First-principles data

Crystal  Symmetry  Case  Method  Result
alpha-quartz SiO2  P3221  F on O's site, charge +1, C1 symmetry  PBEsol at r²SCAN's lattice  mean separation of the defect's fluorine atom from 2 neighbouring silicon atoms 1.765 Å
Si2N2O  Cmc21  F on O's site next to a vacancy of O, charge +1, C1 but nearly Cs symmetry  r2SCAN  mean separation of the defect's fluorine atom from 2 neighbouring silicon atoms 1.790 Å; net spin magnetic moment 0 μ_B
Si  -  interstitial fluorine atom neighboring a substitutional boron impurity, defect charge 0, near-Cs geometry, strictly C1  RPBE at r²SCAN's lattice  mean bond length d_F–Si from the defect F to its 2 nearest Si atoms (64-atom host supercell, 1×1×1 k-mesh) 1.783 Å; mean bond length d_B–Si from the defect B to its 2 nearest Si atoms (64-atom host supercell, 1×1×1 k-mesh) 2.043 Å